Calculated properties

Compound  Space group  Theory  ε1 at 633 nm  Absorptive part ε2 of the complex permittivity for 633 nm light
CaAu4Si2  Cmmm, no. 65  r²SCAN  -4.7  15
PrAuSn  P63/mmc, no. 194  r²SCAN  -2.5  15